Computed values

1. non-crystalline In-Ga oxide of metal composition In:Ga = 3:1, In atom (neighbours O at 2.12, 2.13, 2.22, 2.27 and 2.44 Å; H at 1.88 Å; nearest metal In at 3.14 Å; 1.88 Å from the defect) at an O vacancy holding one H (charge +1; as H on metal; the missing O was bonded to 4 In; nearest metals In at 2.0 Å, In at 2.4 Å, In at 2.5 Å, In at 2.6 Å and In at 3.2 Å): LAK on r²SCAN geometries (remark: such values missed their lab check, which had only other elements; a learned potential made the glass) ¹¹⁵In C_Q -249 MHz, asymmetry parameter of the nuclear quadrupole interaction 0.11
2. amorphous In-Ga-Zn-O (In:Ga:Zn = 2:2:1), In atom (bonded to 5 O at 2.12 to 2.26 Å), melt-quench model no. 2, without defects: r2SCAN meta-GGA (remark: such values missed their lab check, which had only other elements; a learned potential made the glass) ¹¹⁵In C_Q 231 MHz, asymmetry parameter of the nuclear quadrupole interaction 0.07
3. amorphous In-Ga-Zn-O (In:Ga:Zn = 4:2:3), In atom (bonded to 4 O; to 5 O without the defect; 3.24 Å from the defect) at an O vacancy holding two H (charge +2; as one H on metal and a hydroxyl; the missing O was bonded to 1 In, 1 Ga and 2 Zn; nearest metals Ga at 1.8 Å, Zn at 2.1 Å, In at 2.5 Å, Zn at 2.9 Å and Zn at 3.5 Å): r2SCAN meta-GGA (remark: such values missed their lab check, which had only other elements; a learned potential made the glass) ¹¹⁵In C_Q 256 MHz, asymmetry parameter of the nuclear quadrupole interaction 0.52
4. amorphous In-Ga-Zn-O (In:Ga:Zn = 10:1:1), In atom (bonded to 6 O; 3.41 Å from the defect) at interstitial H (charge -1; as a hydroxyl; nearest metals Ga at 2.4 Å, In at 2.8 Å, In at 3.0 Å, In at 3.1 Å and In at 3.1 Å): HSE06 on r²SCAN geometries (remark: such values missed their lab check, which had only other elements; a learned potential made the glass; metals trap two of the electrons, and in HSE06 such forms are almost never as stable as charge +1; includes a lasting rearrangement of the glass) ¹¹⁵In C_Q -149 MHz
5. amorphous In-Ga-Zn-O (In:Ga:Zn = 3:1:1), In atom (bonded to 6 O at 2.13 to 2.61 Å), melt-quench model no. 4, without defects: r²SCAN with semicore states (remark: such values missed their lab check, which had only other elements; a learned potential made the glass) ¹¹⁵In C_Q 249 MHz
6. amorphous In-Ga-Zn-O (In:Ga:Zn = 5:1:6), In atom (bonded to 4 O; to 5 O without the defect; 2.25 Å from the defect) at an O vacancy (charge +2; the missing O was bonded to 4 In; nearest metals In at 1.7 Å, In at 2.1 Å, In at 2.3 Å, In at 2.5 Å and Zn at 3.2 Å): r2SCAN meta-GGA (remark: such values missed their lab check, which had only other elements; a learned potential made the glass; includes a lasting rearrangement of the glass) ¹¹⁵In C_Q 266 MHz, asymmetry parameter of the nuclear quadrupole interaction 0.66
7. non-crystalline In-Zn oxide of metal composition In:Zn = 2:1, In atom (bonded to 5 O at 2.10 to 2.25 Å), melt-quench model no. 1, without defects: r²SCAN with semicore states (remark: such values missed their lab check, which had only other elements; a learned potential made the glass; the sign means little, as η is near 1) ¹¹⁵In C_Q 205 MHz
8. amorphous In-Ga-Zn-O (In:Ga:Zn = 4:1:1), In atom (with a share of the trapped electrons; neighbours O at 2.14, 2.24, 2.27 and 2.31 Å; nearest metal Zn at 2.80 Å; 2.67 Å from the defect) at interstitial H (charge -1; as a hydroxyl; nearest metals In at 2.3 Å, Zn at 2.4 Å, In at 2.5 Å, Zn at 2.5 Å and In at 2.7 Å): HSE06 on r²SCAN geometries (remark: such values missed their lab check, which had only other elements; a learned potential made the glass; it may ionize in a larger cell; metals trap two of the electrons, and in HSE06 such forms are almost never as stable as charge +1; the sign means little, as η is near 1) ¹¹⁵In C_Q 234 MHz, asymmetry parameter of the nuclear quadrupole interaction 0.93
9. In₂O₃ in the amorphous state, In atom (bonded to 6 O; 2.90 Å from the defect) at interstitial H (charge -1; as a hydroxyl; nearest metals In at 2.6 Å, In at 2.7 Å, In at 2.8 Å, In at 2.9 Å and In at 3.0 Å): r2SCAN meta-GGA (remark: such values missed their lab check, which had only other elements; a learned potential made the glass; metals trap two of the electrons, and in HSE06 such forms are almost never as stable as charge +1; includes a lasting rearrangement of the glass; the sign means little, as η is near 1) ¹¹⁵In C_Q 189 MHz, asymmetry parameter of the nuclear quadrupole interaction 0.95
10. amorphous In-Ga-Zn-O (In:Ga:Zn = 1:4:1), In atom (bonded to 5 O; to 6 O without the defect; 3.72 Å from the defect) at interstitial H (charge -1; as H on metal; nearest metals Ga at 1.6 Å, Ga at 2.9 Å, Ga at 3.1 Å, In at 3.2 Å and In at 3.2 Å): LAK on r²SCAN geometries (remark: such values missed their lab check, which had only other elements; a learned potential made the glass; usually not the lowest form at this charge; includes a lasting rearrangement of the glass) ¹¹⁵In C_Q 316 MHz
11. amorphous InGaZnO₄ with a low mass density of 5.53 g cm⁻³, In atom (bonded to 5 O at 2.00 to 2.61 Å), melt-quench model no. 3, without defects: r²SCAN with semicore states (remark: such values missed their lab check, which had only other elements; a learned potential made the glass; the sign means little, as η is near 1) ¹¹⁵In C_Q 407 MHz
12. amorphous In-Ga-Zn-O (In:Ga:Zn = 2:1:1), In atom (bonded to 5 O at 2.06 to 2.24 Å), melt-quench model no. 7, without defects: LAK on r²SCAN geometries (remark: such values missed their lab check, which had only other elements; a learned potential made the glass) ¹¹⁵In C_Q 148 MHz
13. amorphous In-Ga-Zn-O (In:Ga:Zn = 1:1:2), In atom (bonded to 5 O at 2.08 to 2.24 Å), melt-quench model no. 5, without defects: LAK on r²SCAN geometries (remark: such values missed their lab check, which had only other elements; a learned potential made the glass) ¹¹⁵In C_Q 75 MHz
14. amorphous In-Ga-Zn-O (In:Ga:Zn = 1:3:2), In atom (bonded to 6 O at 2.12 to 2.25 Å), melt-quench model no. 3, without defects: HSE06 on r²SCAN geometries (remark: such values missed their lab check, which had only other elements; a learned potential made the glass) ¹¹⁵In C_Q 120 MHz
15. non-crystalline In-Ga oxide of metal composition In:Ga = 1:1, In atom (bonded to 6 O; 3.42 Å from the defect) at interstitial H (charge -1; as a hydroxyl; nearest metals Ga at 2.5 Å, In at 2.6 Å, Ga at 2.8 Å, In at 3.2 Å and In at 3.3 Å): LAK on r²SCAN geometries (remark: such values missed their lab check, which had only other elements; a learned potential made the glass; metals trap two of the electrons, and in HSE06 such forms are almost never as stable as charge +1) ¹¹⁵In C_Q 252 MHz
16. non-crystalline In-Zn oxide of metal composition In:Zn = 5:1, In atom (bonded to 6 O; 3.85 Å from the defect) at an O vacancy (charge +2; the missing O was bonded to 3 In and 1 Zn; nearest metals Zn at 2.5 Å, In at 2.6 Å, In at 2.7 Å, In at 2.7 Å and In at 3.0 Å): HSE06 on r²SCAN geometries (remark: such values missed their lab check, which had only other elements; a learned potential made the glass) ¹¹⁵In C_Q 230 MHz
17. non-crystalline In-Zn oxide of metal composition In:Zn = 1:3, In atom (bonded to 6 O at 2.10 to 2.29 Å), melt-quench model no. 1, without defects: r2SCAN meta-GGA (remark: such values missed their lab check, which had only other elements; a learned potential made the glass) ¹¹⁵In C_Q -233 MHz, asymmetry parameter of the nuclear quadrupole interaction 0.38
18. amorphous In-Ga-Zn-O (In:Ga:Zn = 1:1:4), In atom (bonded to 5 O at 2.04 to 2.26 Å), melt-quench model no. 2, without defects: r2SCAN meta-GGA (remark: such values missed their lab check, which had only other elements; a learned potential made the glass) ¹¹⁵In C_Q -258 MHz, asymmetry parameter of the nuclear quadrupole interaction 0.74
19. amorphous In-Ga-Zn-O (In:Ga:Zn = 3:1:2), In atom (bonded to 5 O at 2.05 to 2.34 Å), melt-quench model no. 7, without defects: LAK on r²SCAN geometries (remark: such values missed their lab check, which had only other elements; a learned potential made the glass; the sign means little, as η is near 1) ¹¹⁵In C_Q -156 MHz
20. amorphous In-Ga-Zn-O (In:Ga:Zn = 1:3:6), In atom (bonded to 5 O; 3.77 Å from the defect) at an O vacancy holding one H (charge -1; as H on metal; the missing O was bonded to 1 Ga and 3 Zn; nearest metals Ga at 1.7 Å, Zn at 2.0 Å, Zn at 2.7 Å, Zn at 3.1 Å and Zn at 3.2 Å): LAK on r²SCAN geometries (remark: such values missed their lab check, which had only other elements; a learned potential made the glass; it may ionize in a larger cell; metals trap two of the electrons, and in HSE06 such forms are almost never as stable as charge +1) ¹¹⁵In C_Q -176 MHz
21. non-crystalline In-Zn oxide of metal composition In:Zn = 1:1, In atom (bonded to 6 O at 2.10 to 2.28 Å), melt-quench model no. 1, without defects: r²SCAN with semicore states (remark: such values missed their lab check, which had only other elements; a learned potential made the glass; the sign means little, as η is near 1) ¹¹⁵In C_Q -190 MHz
22. amorphous In-Ga-Zn oxide (In:Ga:Zn = 2:1:2), In atom (neighbours O at 2.06, 2.17, 2.22 and 2.34 Å; H at 1.93 and 1.94 Å; nearest metal In at 2.88 Å; 1.93 Å from the defect) at an O vacancy holding two H (charge 0; as two H on metals; the missing O was bonded to 2 In and 2 Zn; nearest metals In at 2.2 Å, In at 2.2 Å, Zn at 2.6 Å, Zn at 3.1 Å and In at 3.7 Å): HSE06 on r²SCAN geometries (remark: such values missed their lab check, which had only other elements; a learned potential made the glass; the sign means little, as η is near 1) ¹¹⁵In C_Q -229 MHz, asymmetry parameter of the nuclear quadrupole interaction 0.94
23. amorphous In-Ga-Zn oxide (In:Ga:Zn = 1:2:1), In atom (with a share of the trapped electrons; neighbours O at 2.15, 2.17 and 2.18 Å; H at 2.43 Å; nearest metal Ga at 2.68 Å; 1.63 Å from the defect) at an O vacancy holding one H (charge -1; as H on metal; the missing O was bonded to 1 In and 2 Ga; nearest metals In at 1.6 Å, Ga at 1.7 Å, Ga at 2.0 Å, Zn at 3.4 Å and In at 3.8 Å): LAK on r²SCAN geometries (remark: such values missed their lab check, which had only other elements; a learned potential made the glass; metals trap two of the electrons, and in HSE06 such forms are almost never as stable as charge +1) ¹¹⁵In C_Q -393 MHz, asymmetry parameter of the nuclear quadrupole interaction 0.45
24. amorphous In-Ga-Zn oxide (In:Ga:Zn = 2:3:1), In atom (bonded to 5 O; 3.41 Å from the defect) at interstitial H (charge +1; as a hydroxyl; nearest metals Ga at 2.4 Å, Zn at 2.8 Å, In at 2.8 Å, In at 3.4 Å and In at 3.5 Å): HSE06 on r²SCAN geometries (remark: such values missed their lab check, which had only other elements; a learned potential made the glass) ¹¹⁵In C_Q -311 MHz
25. non-crystalline In-Ga oxide of metal composition In:Ga = 2:1, In atom (bonded to 4 O and 1 H; to 5 O without the defect; 1.92 Å from the defect) at interstitial H (charge -1; as H on metal; nearest metals In at 1.9 Å, In at 1.9 Å, In at 2.8 Å, In at 3.0 Å and In at 3.3 Å): LAK on r²SCAN geometries (remark: such values missed their lab check, which had only other elements; a learned potential made the glass; usually not the lowest form at this charge; includes a lasting rearrangement of the glass) ¹¹⁵In C_Q -141 MHz